{"compound": "polar orthorhombic ZrO2 (space group 29) with cation-site Y at 6.25% and compensating O vacancies on 1.56% of the O sublattice", "system": "(001) film at 0% biaxial strain, one quasi-random Zr30Y2O63 cell, uniform polarization reversal with the polar and spacer layers swapping roles", "method": "DFT (LDA)", "remark": "the same calculation in r2SCAN+rVV10 missed its lab check; real films switch at far lower fields", "forward-switching intrinsic Ec, from the steepest gradient of the energy–polarization path [MV/cm]": 6.9, "Ec,int from the path's maximum slope, backward direction [MV/cm]": 4.8}
{"compound": "β-phase Si3N4 (0001) surface functionalized with NH2 at 6.0 groups/nm² and NH at 6.0 groups/nm²", "system": "etch step (*N)2(*NH)Si(OH) + HF(g) → (*N)2SiF(OH)···*NH2 (HF adding across the Si-N back bond (to *NH)), 1.50 nm² cell", "method": "RPBE//r2SCAN+rVV10", "remark": "r2SCAN+rVV10 missed its lab check on barriers; a higher saddle may lie on the way", "Ea (from the adsorbed state) [eV]": 1.64, "TS energy relative to isolated reactants [eV]": 1.20, "reverse activation barrier [eV]": 0.21}
{"compound": "Al(acac)(CH3)2 adsorbed on Al/Co-terminated CoAl(110)", "system": "acac: acetylacetonate", "method": "detailed balance with unit sticking on r2SCAN+rVV10//rev-vdW-DF2", "remark": "the same calculation in rev-vdW-DF2 missed its lab check on binding energies; the slab's lower magnetic state isn't used", "log10 k_des (s⁻¹) at 200 °C": -4.5, "log10 k_des (s⁻¹) at 300 °C": 0.1, "log10 k_des (s⁻¹) at 400 °C": 3.3}
{"compound": "In3AlAs4", "space_group": "P-43m", "system": "Fe on In's site, an ordered alloy", "method": "DD-RSH-CAM", "remark": "spin-orbit coupling matters here, and is left out; less sure for a partly filled d or f shell; this method missed its lab check", "ε(0/1-) − Ev [eV]": 0.40, "Ec − ε(0/1-) [eV]": 0.76}